| formula | symmetry | case | observed | theory | remark | result |
|---|---|---|---|---|---|---|
| Ta4P4TeSe3 | C2 | - | - | PBEsol | doubtful: it relaxed to a cell whose proportions differ from the given one's by over 8% | polycrystalline longitudinal sound velocity 4.987 km/s; aggregate shear-wave velocity VS 2.839 km/s; θD^el 361.7 K |
| PtIrNiMn | Pmmm | - | - | HSE06 | doubtful | volume 14.0 Å³/atom |
| Pd5Ag3 | Cmmm | +1.6% uniaxial strain along [010] | - | PET-OMAD-S (machine-learned potential) | - | volume 15.3 Å³/atom |
| Au2ScBO4 | I-4 | on the lattice of Ag2ScBO4 | - | r²SCAN | - | electronic density of states near the Fermi level (within about 0.2 eV) 0.208 states/eV per atom |
| WNbS4 | P2/m | - | - | BEEF-vdW | doubtful: the cell and its end members may not have kept one structure | enthalpy of mixing ΔH_mix from the R-3m end members NbS2 and WS2 2.467 meV atom⁻¹ |
| Mg3STe2 | P-3m1 | +1% (10-10) biaxial strain | - | DD-r2SCANH | - | calculated band gap 1.52 eV |
| ZnSiO3 | Amm2 | - | - | PBE0+SOC | - | calculated minimum direct band gap 5.618 eV; GH 47.57 GPa; Young's modulus (Voigt–Reuss–Hill average) 124.9 GPa; isotropic Poisson ratio (VRH) 0.313; polycrystalline longitudinal sound velocity 6.972 km/s; aggregate shear-wave velocity VS 3.636 km/s |
| Al2RuCa | P4/mmm | - | - | PET-OMAD-S (machine-learned potential) | - | bulk elastic modulus 87 GPa |
| NiV5 | P2/m | +1.5% biaxial (001) strain at constant perpendicular cell length | - | HISS | - | calculated band gap 0.00 eV |
| Ag5Ni | Cmmm | -0.75% (001) biaxial strain | - | EAM (force field) | without LO-TO splitting | maximum zone-center phonon frequency (no LO-TO splitting) 187 1/cm |
| VWC2 | Pmm2 | - | - | HISS | - | aggregate shear-wave velocity VS 4.454 km/s; θD^el 693.9 K |
| AuZrGe2 | P4/mmm | - | - | TPSS | - | volume 17.9 Å³/atom |
| SnSi5C2 | Amm2 | - | - | HSE06 | - | minimum optical phonon frequency ω_min at the Γ point (imaginary modes negative) 94.28 1/cm |
| ZnZr4C2Sb | P-6m2 | - | - | r²SCAN | - | electronic density of states near the Fermi level (within about 0.2 eV) 0.523 states/eV per atom |
| Mo4HfSc | F-43m | under 5 GPa | - | r²SCAN | without LO-TO splitting | maximum zone-center phonon frequency (no LO-TO splitting) 337 1/cm |
| Tb2Mn3CoSi4 | C222 | - | - | PBEsol | - | mean nearest-neighbour (NN) distance of cobalt for a coordination number of 4 2.290 Å |
| W4Al | I4/m | - | - | r²SCAN | - | volume 15.6 Å³/atom |
| CMo2 | P-3m1 | +0.75% (10-10) biaxial strain | - | PET-OMAD-S (machine-learned potential) | - | volume 12.4 Å³/atom |
| ZrWGe2 | P-6m2 | fixed WTiGe2 cell | - | PBEsol | - | average Fermi velocity 4.239 10⁵ m/s; orientationally averaged unscreened plasma frequency 5.142 eV; intraband plasma frequency ωp (E ∥ ab) 5.720 eV; unscreened plasma frequency along c 3.728 eV; direction-averaged ρλ 12.58 10⁻¹⁶ Ω m²; bulk resistivity × MFP, basal plane 9.868 10⁻¹⁶ Ω m² |
| Ag3Pt | Pm-3m | +2% biaxial (111) strain at constant perpendicular cell length | - | HSE06 | without LO-TO splitting | maximum zone-center phonon frequency (no LO-TO splitting) 157 1/cm |
| GaTi2LaC | P4/mmm | - | - | PBEsol | - | bulk elastic modulus 105 GPa |
| GeS2 | P2_1/c | fixed SiS2 cell | unstrained GeS2 (phase not stated): band gap 3.4 eV | r2SCAN-L | - | calculated band gap 2.30 eV |
| Si3C | R3m | under 2.5 GPa | - | HSE03 | - | electronic density of states near the Fermi level (within about 0.2 eV) 0.143 states/eV per atom |
| Pd3NbMg2 | P4/mmm | +2% (100) biaxial strain | - | vdW-DF | - | volume 17.2 Å³/atom |